Computed values

Compound	Theory	Remark	Segregation energy from the same defect in bulk TiN (negative if bound) [eV]
diffusion of the Ti self-interstitial along the Σ13 (510)[001] symmetric tilt grain boundary in rock-salt TiN	PBEsol	not checked against measurements	-8.97